Calculated properties

Compound	Symmetry	Method	Result
rubidium gallium zirconium chloride (RbGaZrCl₆)	P3̄1c, no. 163	r2SCAN+rVV10	in-plane electron effective mass m*ab 18 m₀; electron mass parallel to the c-axis 23 m₀
strontium tantalum oxide (Sr₂Ta₂O₇)	Cmc2₁, no. 36	r2SCAN meta-GGA	me*[100] 0.43 m₀; electron mass parallel to the c-axis 1.7 m₀; conduction-band effective mass along b 3.2 m₀
RbCaP₃O₉	P6̄c2, no. 188	r2SCAN meta-GGA	in-plane electron effective mass m*ab 0.53 m₀; electron mass parallel to the c-axis 0.57 m₀
Cs₂CaP₂O₆	R3̄m, no. 166	r2SCAN meta-GGA	in-plane electron effective mass m*ab 0.90 m₀; electron mass parallel to the c-axis 0.77 m₀
hafnium chloride (HfCl₄)	P2/c, no. 13	r2SCAN+rVV10	electron mass parallel to the c-axis 2.0 m₀; conduction-band effective mass along b 4.5 m₀; effective electron mass along a* 5.4 m₀
BeCdGe2As4	I-4	r2SCAN meta-GGA	in-plane electron effective mass m*ab 0.22 m₀; electron mass parallel to the c-axis 0.28 m₀
holmium yttrium actinium oxide (HoYAc₂O₆)	P2₁/c, no. 14	r2SCAN meta-GGA	out-of-plane (⊥ ab) electron effective mass m* 0.35 m₀; conduction-band effective mass along b 0.38 m₀; me*[100] 0.39 m₀
Sr₂CrO₃Br	P4/nmm, no. 129	r2SCAN+U+rVV10	in-plane electron effective mass m*ab 4.7 m₀; electron mass parallel to the c-axis 2.6 m₀
AgGeF₆	P1̄, no. 2	r2SCAN meta-GGA	me*[100] 28 m₀
Na₃Np₂SbTe₆	C2/m, no. 12	r2SCAN+rVV10	conduction-band effective mass along b 0.81 m₀; effective electron mass at 7° to the a* axis 0.86 m₀; me* at 7° from c 1.2 m₀
BaCaOsO6	P312	r2SCAN meta-GGA	in-plane electron effective mass m*ab 1.9 m₀; electron mass parallel to the c-axis 1.2 m₀
PdO2	R-3m	r2SCAN+rVV10	in-plane electron effective mass m*ab 1.0 m₀; electron mass parallel to the c-axis 1.5 m₀
CaMgSi	P4/nmm	r2SCAN meta-GGA	in-plane electron effective mass m*ab 0.24 m₀; electron mass parallel to the c-axis 0.98 m₀
Al₂TeSCl₂	Cm, no. 8	r2SCAN+rVV10	conduction-band effective mass along b 0.19 m₀; me* at 13° from c 1.6 m₀; effective electron mass at 13° to the a* axis 4.5 m₀
NaAgMoBr6	P-31c	r2SCAN+U+rVV10	in-plane electron effective mass m*ab 1.7 m₀; electron mass parallel to the c-axis 1.1 m₀
Sr₅N₂Se₂	C2/m, no. 12	r2SCAN+rVV10	me* at 10° from c 0.23 m₀; conduction-band effective mass along b 0.34 m₀; effective electron mass at 10° to the a* axis 0.39 m₀